First-principles data

At the HSE level, Ge on Al's site next to interstitial O in alpha-Al2O3 (R-3c) (charge 0, spin 1/2, about C1 symmetry, nucleus: Al with 6 O at 1.82 to 2.13 Å, 1.85 Å from the atom with the most spin) (remark: this charge is never the stable one; the isotropic part lacks core polarization) shows a principal ²⁷Al hyperfine value (smallest in size) of -12.4 MHz, a principal ²⁷Al hyperfine value (middle in size) of -14.6 MHz and a principal ²⁷Al hyperfine value (largest in size) of -15.1 MHz. According to ωB97M-V/SMD//B3LYP-D4, the third transition state in the aqueous cleavage of the Si-N bond of SiF3-NHCH3 (a cluster model of SiCN) by OH⁻ (3 further explicit waters, etchant at 1 mol/L, associative path; at this point: 3 H transfers) has a Si-N Wiberg bond order (bond to the leaving group) of 0.52, an intrinsic atomic orbital charge on the central Si of 1.99 e and an intrinsic atomic orbital charge on the leaving N of -0.67 e. At the r2SCAN+rVV10 level, Re_5/h-BN monolayer (unreacted on the surface) (remark: this method missed its lab check; the flat form may be barely stable, or a saddle) shows an energy of the heaped or upright form less the flat-lying form of -2.58 eV. According to harmonic transition-state theory on optB88-vdW//rev-vdW-DF2, (CH3)2NNH2(a) → CH3N(CH2)NH2(a) + H(a) on the Ru(0001) surface with a preadsorbed fluorine density of 11.8 atoms/nm² (lateral cell area: 1.02 nm²) (remark: the same calculation in rev-vdW-DF2 missed its lab check on clean surfaces' barriers; the barrier may be too high, as the path starts above the reactants' lowest state; any barrier to entering the layer is left out; may be too fast, as any rise to the separated fragments isn't counted) has a log10 of the reaction probability per collision from the gas (300 °C, if the layer doesn't block it) of 0.0. According to r2SCAN-D4//ωB97X-D3(BJ), the gas-phase ion-pair formation e⁻ + TeCl(OtBu) → Te(OtBu)⁺ + Cl⁻ + e⁻ (remark: not checked against measurements) has a thermochemical threshold energy at 0 K of 6.99 eV. According to r²SCAN, the oxygen self-interstitial complexed with tantalum substituting for hafnium in HfZrO4 (No. 7) (defect with net charge -1 in the polar orthorhombic polymorph, (001) planes occupied alternately by hafnium and zirconium) (remark: such values missed their lab check, which had only other elements; the frozen core may make Hf's shifts 10 to 20% too large) has an initial-state Hf 4f binding-energy shift from the perfect crystal (one atom 3.8 Å from the defect's centre) of -0.26 eV and an initial-state Hf 4f binding-energy shift from the perfect crystal (one atom 5.1 Å from the defect's centre) of -0.02 eV. At the r2SCAN+rVV10 level, an orthorhombic (Pca2_1) Hf0.5Zr0.5O2(001) ferroelectric capacitor with O-terminated IrO2(100) electrodes at zero bias (8 cation planes thick, ordered alloy, rutile IrO2 strained to fit the film, abrupt single-domain model, polarization counted from cubic fluorite, with 1 O removed for each outermost cation at its top interface, polarized away from the top interface) (remark: not checked against measurements; an electrode reconstructed) shows an out-of-plane zero-field polarization of the structure in the film's middle (counted from cubic fluorite) of 45.5 μC/cm², an electric displacement field in the film's middle of 43.2 μC/cm² and an out-of-plane strain in the film's middle (relative to the bulk at the same in-plane lattice) of 0.3 %. At the HSE06 (partly with r2SCAN force constants) + T-matrix and Boltzmann transport level, nitrogen substituting for selenium in zinc-blende ZnSe (No. 216) (charge state -1, free-carrier scattering neglected) (remark: the same calculation in r2SCAN missed its lab check on dopants that give free carriers; the defect's scattering is probably a little low) shows a threshold defect concentration (lowering the lattice thermal conductivity at 300 K by 10%) of 3.8e+19 cm⁻³ and a threshold defect concentration (lowering the lattice thermal conductivity at 300 K by 50%) of 7e+20 cm⁻³. According to rev-vdW-DF2, the band of the antisymmetric C-H stretch of CH2 bonded to two C (mixed with the antisymmetric C-H stretch of CH2 bonded to C and Si; one mode per cell) at the reacting site after the step Si-H* + Si(nPr)(OMe)3 → Si-Si(nPr)(OMe)2* + MeOH on H-passivated Si(100)-2×1 surface made up of H–Si–Si–H dimers (A_cell = 1.2 nm²) (remark: not checked against measurements; the product may have lower forms) has an infrared intensity (per cell, field normal to the surface) of 1.6 km/mol. According to RPBE//rev-vdW-DF2, SiHF2/HfSi(210) (Si termination, lattice parameters b < c < a) (remark: the same calculation in rev-vdW-DF2 missed its lab check) has a formation energy (against HF(g), SiH4(g) and H2(g)) of -2.46 eV. According to r2SCAN with half a core hole, an O atom (neighbours Ga at 1.91 Å (which has 3 O), Zn at 1.94 Å (4 O), Zn at 2.11 Å (4 O), Zn at 2.13 Å (4 O); 2.37 Å from the defect) at an O vacancy (charge 0; the missing O was bonded to 2 Ga and 1 Zn; nearest metals Ga at 1.4 Å, Ga at 1.5 Å, Zn at 2.1 Å, Zn at 3.1 Å and Ga at 3.1 Å) in amorphous Ga-Zn oxide (Ga:Zn = 2:1) (1 eV broadening, energy scale calibrated to ZnO's measured peak) (remark: not checked against measurements; a learned potential made the glass) has a peak cross-section of the O K-edge absorption (1st of 2 peaks) of 1.38 Mb and a peak cross-section of the O K-edge absorption (2nd of 2 peaks) of 0.72 Mb. At the r2SCAN+rVV10 level, the reaction Mg-O + NH3 → Mg-NH2 + H-O of one molecule with one Mg-O bond in non-crystalline CaMgSi2O6 (at one 1.99 Å bond picked as typical, with the attacked Mg bonded to 5 O, and the leaving O to 1 Si, 1 Mg and 1 Ca at angles of 101° and 114° to the bond, at the transition state) (remark: a learned potential made the glass; other bonds change too; the product is barely a minimum) shows an imaginary wavenumber with the rest of the glass held still of 62 cm-1, a distance from the attacked Mg to the leaving O of 2.81 Å, a distance from the attacked Mg to the molecule's N of 2.10 Å, a distance from the molecule's N to the transferred H of 1.54 Å and a distance from the leaving O to the transferred H of 1.07 Å. At the DD-RSH-CAM level, strontium substituting for boron in c-BP (remark: this method missed its lab check) shows a highest stable charge of 1 e and a lowest stable charge of -1 e. At the one-shot HSE06 on r2SCAN+rVV10 orbitals and geometries level, a free-standing (101) film of 6 cation layers cut from anatase (I41/amd) TiO2 (2×1 cell, bare, doped with 2 Nd for Ti and 1 O vacancy per 39 Å² cell, dopants in the second cation layer) (remark: not checked against measurements; includes a move of the O vacancy to the surface) shows a solution energy (taking up hexagonal Nd2O3 and giving off rutile TiO2) of 0.670 eV per Nd. According to HSE, an O vacancy near the interface of ZrO2/SiO2 on Si(001) (4.7 Å into the amorphous ZrO2 from interface 3, the second interface of SiO2 with ZrO2, at a site bonded to 3 Zr, Fermi level at the VBM of Si, against O2 molecules) (remark: one site in one model; the defect moves or rebonds away from this site; a lower structure may be missing; not checked against measurements) has a formation energy (charge +2) of 3.50 eV. At the GGA-PBEsol level, polar orthorhombic (Pca21) HfO2 with Mg on 3.12% of the cation sites and Mo on 3.12% of the cation sites (mechanically free, single Hf30MgMoO64 SQS, monodomain, long axis as 1, polarization as 3, sign of P taken from the fluorite reference) (remark: not checked against measurements) shows a piezoelectric constant d33 of -1.9 pm/V, a piezoelectric constant d31 of -4.4 pm/V, a piezoelectric constant d32 of -1.8 pm/V, a piezoelectric constant d15 of -3.4 pm/V, a piezoelectric constant d24 of 8.1 pm/V and a piezoelectric constant d33,f of a clamped film (along c) of -3.74 pm/V. According to HISS, O-site N with added H close to the a-HfO2/a-InGa3Zn2O8 interface (2.3 Å deep in a-InGa3Zn2O8, measured from interface 1) (remark: one site in one model; a metastable level in HSE06; the glass itself may hold the carrier; the passivant doesn't stay bonded at the defect; includes a wider rearrangement of the stack; its depth differs with its charge; the same calculation in HSE06 missed its lab check) has a transition level above valence band of amorphous InGa3Zn2O8 (+5/+4) of 2.92 eV. According to HSE, an N dangling bond (backed by two Si) with added H near the interface of Si3N4 on the polar faces of GaN (5.3 Å into the amorphous Si3N4 from interface 1, the Ga face, (0001), of GaN against Si3N4) (remark: one site in one model; a lower structure may be missing; not checked against measurements) has a binding energy (positive if bound) relative to a free H atom (Fermi level at mid-gap of GaN) of 4.24 eV and a binding energy (positive if bound) relative to a free H atom (Fermi level at the CBM of GaN) of 3.18 eV. According to rev-vdW-DF2, (CH3)2NNH2(a) → CH3N(CH2)NH2(a) + H(a) on Rh(111) precovered with 1.3 hexafluoroacetylacetonato ligands/nm² (1.57 nm² cell, hfac: hexafluoroacetylacetonate) (remark: this method missed its lab check on clean surfaces' barriers; the clean surface's cell may differ in width) has an energy of the transition state less that on the clean surface, both relative to the gas of -0.51 eV. According to r2SCAN-D4//ωB97X-D3(BJ), the gas-phase dissociative ionization e⁻ + NbCl4(SMe) → NbCl4 + SMe⁺ (rearranged) + 2 e⁻ (remark: not checked against measurements) has a thermochemical threshold energy at 0 K of 10.19 eV. At the r2SCAN molecular dynamics level, the recoil ejection of Mo from the surface of initially adsorbate-free Mo(110) slab with N added at an areal density of 4.8 nm⁻² (surface-normal outward recoil, E_r = 10.45 eV, Mo with 10 Mo-Mo / 2 Mo-N bonds to the surface, 0.94 Å below the topmost atom, lateral cell 0.84 nm², 0 K, one trajectory) shows a kinetic energy of the Mo along the normal (at 13.08 fs) of 9.03 eV, a kinetic energy of the Mo along the normal (at 23.96 fs) of 7.88 eV, a kinetic energy of the Mo along the normal (at 37.92 fs) of 6.73 eV, a kinetic energy of the Mo along the normal (at 50.6 fs) of 5.54 eV, a kinetic energy of the Mo along the normal (at 67.28 fs) of 4.15 eV and a kinetic energy of the Mo along the normal (at 86.92 fs) of 2.91 eV. At the r²SCAN level, an In atom (neighbours O at 2.08, 2.11, 2.27, 2.28, 2.28 and 2.39 Å; nearest metal Zn at 3.12 Å; 3.11 Å from the defect) at interstitial H (charge +1; as a hydroxyl; nearest metals Zn at 2.5 Å, In at 2.6 Å, In at 2.6 Å, In at 2.7 Å and In at 3.1 Å) in amorphous In-Zn mixed oxide with a molar In-to-Zn ratio of 1:1 (remark: such values missed their lab check, which had only other elements; a learned potential made the glass; includes a lasting rearrangement of the glass; the sign means little, as η is near 1) shows a quadrupole coupling C_Q of ¹¹⁵In of -296 MHz and a field-gradient asymmetry η of 0.98. At the RPBE//r2SCAN+rVV10 level, the reaction N-H* + ZrCl4 → N-ZrCl3* + HCl (first ligand exchange) on NH2/H-terminated AlN(10-10) (one NH2 per surface Al, one H per surface N) (lateral cell size 0.93 nm²) (remark: not checked against measurements) shows an adsorption energy before reaction (negative if bound) of -0.35 eV. According to r2SCAN+rVV10, a bilayer of HfSSe (Se-Hf-S from the bottom) on HfSSe (S-Hf-Se from the bottom) sliding from AbC AbC to AbC BcA stacking (atomic planes listed from the bottom, A/B/C for anions and a/b/c for cations) (remark: not checked against measurements) has a peak interlayer shear stress (out of AbC AbC stacking) of 440 MPa.